Computed values

interstitial H in amorphous In-Ga-Zn oxide (In:Ga:Zn = 2:3:1), 174-atom sample no. 8 / r2SCAN (remark: a learned potential made the glass; not checked against measurements) / mean ΔE over all O sites (reference: most stable form found), charge +1: 0.81 eV / spread (standard deviation) of the site energies over all O sites, charge state +1: 0.43 eV
V_O defect in amorphous In-Ga-Zn oxide, In/Ga/Zn = 4/2/3, 168-atom supercell, sample 4 / r2SCAN (remark: a learned potential made the glass; not checked against measurements) / all-O-site mean energy relative to the global minimum found, q = +2, each site only locally optimized: 1.45 eV / spread (standard deviation) of the site energies over all O sites in charge state +2, each locally relaxed: 0.72 eV
an O vacancy in amorphous InGaZnO4, 168-atom sample no. 1 / r2SCAN (remark: a learned potential made the glass; not checked against measurements) / all-O-site mean energy relative to the global minimum found, q = +2, each site only locally optimized: 1.65 eV / spread (standard deviation) of the site energies over all O sites in charge state +2, each locally relaxed: 0.68 eV
H interstitial in an amorphous In-Ga mixed oxide (In:Ga = 1:5 by moles of metal), 180-atom supercell, sample 2 / r2SCAN (remark: a learned potential made the glass; not checked against measurements) / mean ΔE over all O sites (reference: most stable form found), charge +1: 0.92 eV / spread (standard deviation) of the site energies over all O sites, charge state +1: 0.35 eV
vacant O site in amorphous In–Zn oxide (In:Zn = 1:2), 156-atom supercell, sample 5 / r2SCAN (remark: a learned potential made the glass; not checked against measurements) / all-O-site mean energy relative to the global minimum found, q = +2, each site only locally optimized: 1.18 eV / spread (standard deviation) of the site energies over all O sites in charge state +2, each locally relaxed: 0.62 eV
interstitial H in amorphous In-Ga-Zn oxide (In:Ga:Zn = 4:1:1), 174-atom sample no. 7 / r2SCAN (remark: a learned potential made the glass; not checked against measurements) / mean ΔE over all O sites (reference: most stable form found), charge +1: 0.68 eV / spread (standard deviation) of the site energies over all O sites, charge state +1: 0.33 eV
vacant O site in amorphous In–Zn oxide (In:Zn = 5:1), 174-atom supercell, sample 5 / r2SCAN (remark: a learned potential made the glass; not checked against measurements) / all-O-site mean energy relative to the global minimum found, q = +2, each site only locally optimized: 1.12 eV / spread (standard deviation) of the site energies over all O sites in charge state +2, each locally relaxed: 0.55 eV
H interstitial in an amorphous In-Zn mixed oxide (In:Zn = 1:5 by moles of metal), 150-atom supercell, sample 5 / r2SCAN (remark: a learned potential made the glass; not checked against measurements) / mean ΔE over all O sites (reference: most stable form found), charge +1: 0.64 eV / spread (standard deviation) of the site energies over all O sites, charge state +1: 0.30 eV